Computed values

crystal, space group, method, remark, E_form [eV atom⁻¹]
Ta3NbC4, P-6m2, DFT (r2SCAN), -, -0.58
HfSiC2, "P3m1, No. 156", DFT (PBE), -, -0.12
RuCu2, "Fm-3m, No. 225", DFT (PBEsol), -, 1.00
Ba2BiTaO6, "P2_1/c, No. 14", MACE-MPA-0 (machine-learned potential), -, -2.59
BaSrTiPbO6, F-43m, MACE-MPA-0 (machine-learned potential), -, -2.52
ZrTiSi2, "P2_1/m, No. 11", RPBE, doubtful: it includes the strain energy of another functional's geometry, -0.78
TiIr3Al8, "Cmmm, No. 65", DFT (PBE), -, -0.44
InAlN2, Pna21, MACE-MPA-0 (machine-learned potential), -, -0.70